Calculated properties

anatase TiO2, (100) face, TiO2 termination above TiO2 | r²SCAN | displacement of surface titanium atoms away from the middle of the slab: -0.12 Å
orthorhombic V6ZnAl5 (Immm), (011) face, V termination above Al and V | r²SCAN | workfunction: 3.85 eV
SmCoO3 (Pnma), (100) surface, ending in 2 O over Sm | r2SCAN+U | displacement of surface oxygen atoms away from the middle of the slab: -0.17 Å
Ti2Pd2InBi (I-42d), (211) surface, ending in TiIn over Pd and TiIn, from the bulk band edges | HSE | VBM depth below vacuum: 4.47 eV